Computed values

monoclinic ordered Sn0.1Ge0.8Si0.1 [Cm, monoclinic]
functional: PBE
enthalpy of formation: 0.03 eV per atom

monoclinic ordered Cd0.5Zn0.5Cl2 [C2/m, monoclinic]
functional: BLYP+D3
enthalpy of formation: -1.47 eV per atom